Calculated properties

crystal  system  method  remark  ETS(covered) − ETS(clean), both relative to the gas phase [eV]
dissociation of one N(CH3)2 ligand from adsorbed Mo((CH3)3CN)2(N(CH3)2)2, giving Mo((CH3)3CN)2(N(CH3)2)* and N(CH3)2*, on Mo(110) at a CH3 precoverage of 5.7 nm⁻²  1.75 nm² of surface per periodic cell  RPBE//rev-vdW-DF2  the saddle has no imaginary mode on a rigid slab; getting through the layer probably has a higher barrier; it binds differently on the clean surface  4.68
formation of AlCl2* and Cl* from AlCl3* on the Al/Ni-terminated NiAl(110) slab with CO preadsorbed at a surface density of 8.5 nm⁻²  0.94 nm² of surface per periodic cell  optB88-vdW//rev-vdW-DF2  the same calculation in rev-vdW-DF2 missed its lab check on clean surfaces' barriers; the barrier may be too high, as the path starts above the reactants' lowest state; the saddle has no imaginary mode on a rigid slab; it binds differently on the clean surface  0.95
the reaction CH3CH2I* → CH2CH2I* + H* on Ir(111) precovered with 1.9 (Cp) per nm²  1.61 nm² cell  optB88-vdW//rev-vdW-DF2  the same calculation in rev-vdW-DF2 missed its lab check on clean surfaces' barriers; the layer has a lower arrangement that the search missed; the clean surface's cell may differ in width; further bonds break past the saddle  0.25
the reaction Si2H6* → SiH3SiH2* + H* on Si-terminated NiSi2(111) precovered with 7.8 CO per nm²  1.15 nm² cell  rev-vdW-DF2  this method missed its lab check on clean surfaces' barriers; the layer has a lower arrangement that the search missed; the surface itself rearranges; counts from the reactant's rearranged layer; the top may be too high, as its layer is in a higher form than the reactant's; the layer is metastable; only an estimate, as no saddle converged  -0.08
Rh(CH2CHCH2)(CO)2* dissociation into Rh(CO)2* and CH2CHCH2* on H-precovered Rh(211) (11.2 H/nm²)  1.07 nm² of surface per periodic cell  optB88-vdW//rev-vdW-DF2  the same calculation in rev-vdW-DF2 missed its lab check on clean surfaces' barriers; it binds differently on the clean surface; the clean surface's value is doubtful  1.43
reaction Ti(N(CH3)2)4* + H* → Ti(N(CH3)2)3* + HN(CH3)2* on Si-terminated C54-TiSi2(111) precovered with 13.2 H per nm²  1.82 nm² of surface per periodic cell  optB88-vdW//rev-vdW-DF2  the same calculation in rev-vdW-DF2 missed its lab check on clean surfaces' barriers; the layer has a lower arrangement that the search missed; the surface itself rearranges; the layer rearranges into a lower form than its reference; the search may have missed a lower arrangement of the layer; may include a further rebuilding of the surface; the clean surface was searched harder than the layer; the clean surface's cell may differ in width; the clean surface's value is doubtful  0.90
dissociation of adsorbed SiH3CH3 into adsorbed CH3 and SiH3 on Si-terminated TaSi2(10-12) with 7.9 preadsorbed Br atoms per nm²  1.53 nm² of surface per periodic cell  rev-vdW-DF2  this method missed its lab check on clean surfaces' barriers; the layer has a lower arrangement that the search missed; the surface itself rearranges; the layer rearranges into a higher form than its reference, and a lower one may exist; may include a further rebuilding of the surface; the clean surface's value is doubtful  3.27
the reaction RhF6* + H* → RhF5* + HF* on Si-terminated MnP-type RhSi(011) (axes b < a < c) precovered with 12.6 H per nm²  1.58 nm² cell  rev-vdW-DF2  this method missed its lab check on clean surfaces' barriers; the layer rearranges into a higher form than its reference, and a lower one may exist; only an estimate, as no saddle converged; the clean surface's value is doubtful  1.56
surface reaction WF6_ad → WF5_ad + F_ad on Si-terminated WSi2(112) (tetragonal phase) in the presence of 7.2 coadsorbed H per nm²  1.24 nm² of surface per periodic cell  r2SCAN+rVV10//rev-vdW-DF2  the same calculation in rev-vdW-DF2 missed its lab check on clean surfaces' barriers; the layer rearranges into a higher form than its reference, and a lower one may exist; only an estimate, as no saddle converged; the clean surface's value is doubtful; it binds differently on the clean surface  0.86
the reaction CoCl2* → CoCl* + Cl* on Al/Co-terminated CoAl(110) precovered with 14.3 Al per nm²  0.91 nm² cell  optB88-vdW//rev-vdW-DF2  the same calculation in rev-vdW-DF2 missed its lab check on clean surfaces' barriers; the clean surface's value is doubtful  -1.49
reaction Si3H8* → SiH3SiH2* + SiH3* on Si-terminated IrSi(011) (axes b < a < c) precovered with 7.6 Si per nm²  1.57 nm² of surface per periodic cell  optB88-vdW//rev-vdW-DF2  the same calculation in rev-vdW-DF2 missed its lab check on clean surfaces' barriers; it binds differently on the clean surface; the clean surface's value is doubtful  0.41
dissociation of adsorbed Co(CO)3(NO) into adsorbed Co(CO)3 and NO on Si-terminated CoSi2(111) with 8.1 preadsorbed H atoms per nm²  1.12 nm² of surface per periodic cell  r2SCAN+rVV10//rev-vdW-DF2  the same calculation in rev-vdW-DF2 missed its lab check on clean surfaces' barriers; counts from the reactant's rearranged layer; the top may be too high, as its layer is in a higher form than the reactant's; the clean surface's value is doubtful; DFT didn't follow the whole path; it binds differently on the clean surface  -0.26
formation of SiH3SiH2SiH2* and H* from Si3H8* on the Co/Si-terminated CoSi(100) slab with CO preadsorbed at a surface density of 3.4 nm⁻²  1.17 nm² of surface per periodic cell  r2SCAN+rVV10//rev-vdW-DF2  the same calculation in rev-vdW-DF2 missed its lab check on clean surfaces' barriers; the slab's lower magnetic state isn't used; the clean surface's value is doubtful  1.05
the reaction SiH3N(CH3)2* → N(CH3)2* + SiH3* on Si-terminated NbSi2(10-12) precovered with 6.5 Br per nm²  1.53 nm² cell  rev-vdW-DF2  this method missed its lab check on clean surfaces' barriers; the surface itself rearranges; it binds differently on the clean surface  2.77
reaction Ru(C2H5)Cp(CO)2* → Ru(CH3CH)Cp(CO)2* + H* on Ru(10-15) precovered with 1.8 (Cp) per nm²  1.69 nm² of surface per periodic cell  RPBE//rev-vdW-DF2  the barrier may be far too high, as the path may not begin at the reactant's lowest pose; it binds differently on the clean surface  0.30
the reaction TiBr4* + H* → TiBr3* + HBr* on Al-terminated γ-TiAl(110) precovered with 8.8 H per nm²  1.37 nm² cell  RPBE//rev-vdW-DF2  the layer rearranges into a higher form than its reference, and a lower one may exist; the path's real top is probably higher; only an estimate, as no saddle converged; the clean surface's value is doubtful  0.60
reaction TiCpCl3* → TiCl3* + (Cp)* on Al-terminated Al3Ti(110) precovered with 5.0 C2H5 per nm²  1.4 nm² of surface per periodic cell  RPBE//rev-vdW-DF2  the program warned about an electronic state; the layer rearranges into a higher form than its reference, and a lower one may exist; a lower path, on which other bonds change too, may exist; it binds differently on the clean surface; the clean surface's value is doubtful  4.08
reaction RhCl(CO)2* → Rh(CO)2* + Cl* on Al/Rh-terminated RhAl(110) precovered with 5.9 Cl per nm²  1.01 nm² of surface per periodic cell  optB88-vdW//rev-vdW-DF2  the same calculation in rev-vdW-DF2 missed its lab check on clean surfaces' barriers; the saddle has no imaginary mode on a rigid slab; the clean surface's value is doubtful  0.97
reaction SiH3CH3* → SiH2CH3* + H* on Si-terminated PtSi(011) (axes b < a < c) precovered with 4.4 PF3 per nm²  1.58 nm² of surface per periodic cell  r2SCAN+rVV10//rev-vdW-DF2  the same calculation in rev-vdW-DF2 missed its lab check on clean surfaces' barriers; the layer has a lower arrangement that the search missed; counts from the reactant's rearranged layer; the search may have missed a lower arrangement of the layer  0.23
MoOCl4(a) → MoOCl3(a) + Cl(a) on Si-terminated Mo3Si(110) predosed to a coverage of 5.2 I atoms/nm²  1.35 nm² of surface per periodic cell  optB88-vdW//rev-vdW-DF2  the same calculation in rev-vdW-DF2 missed its lab check on clean surfaces' barriers; only an estimate, as no saddle converged; it binds differently on the clean surface  1.50
MoCl4–O bond-breaking step MoOCl4* → MoCl4* + O* on Si-terminated t-MoSi2(112) with 6.5 CH3 nm⁻² preadsorbed  1.24 nm² of surface per periodic cell  RPBE//rev-vdW-DF2  the layer has a lower arrangement that the search missed; the saddle has no imaginary mode on a rigid slab; the surface itself rearranges; the layer rearranges into a higher form than its reference, and a lower one may exist; may include a further rebuilding of the surface; the clean surface's value is doubtful  3.43
elementary step Si2Cl6(ads) → SiCl2SiCl3(ads) + Cl(ads) on Ni-terminated δ-Ni2Si(100) (cell axes b < a < c) at Ni precoverage of 22.9 nm⁻²  1.05 nm² of surface per periodic cell  rev-vdW-DF2  this method missed its lab check on clean surfaces' barriers; the saddle is mainly another motion than the bond's breaking; the clean surface's value is doubtful  -0.35